crystal	symmetry	theory	volume per atom [Å3/atom]
monoclinic TiSn2Se6	C2/m, no. 12	rVV10	25.7